Simulation summary

Cu (space group Fm-3m), cleavage through a sheet of In on Cu sites in the (111) plane, 4.52 In per nm² or 1 per 4 primitive cells of the plane, neutral cell, cut between atomic planes 2.06 Å apart; DFT (r2SCAN); rigid decohesion energy at an opening of 0.25 Å 0.244 J m-2; rigid decohesion energy at an opening of 0.45 Å 0.587 J m-2; rigid decohesion energy at an opening of 0.65 Å 0.939 J m-2; rigid decohesion energy at an opening of 0.9 Å 1.330 J m-2; rigid decohesion energy at an opening of 1.4 Å 1.884 J m-2; rigid decohesion energy at an opening of 2.2 Å 2.304 J m-2
cobalt (space group P6$_{3}$/mmc), cleavage along a (0001) plane doped with Ga at Co sites, 1 Ga per 4 primitive in-plane unit cells (planar density 4.78 × 10¹⁴ cm⁻²), electrically neutral cell, fracture plane between layers initially 1.98 Å apart; DFT (PBEsol); rigid decohesion energy at an opening of 2.2 Å 4.217 J m-2; unrelaxed W$_{sep}$ at large separation 4.521 J m-2